Calculated properties

formula, symmetry, method, remark, result
Cd6MgS7, R3m, DFT (PBEsol), -, calculated density 4.489 g/cm^3; nearest-neighbor distance averaged over all atoms 2.505 Å; unit-cell parameter a 4.103 Å; length of lattice vector c 70.25 Å; average distance from the Mg site to its 4 nearest neighbors 2.468 Å
SnSi2P3, P1, HSE06+D3(BJ), doubtful: it includes the strain energy of another functional's geometry, enthalpy of formation -0.06 eV per atom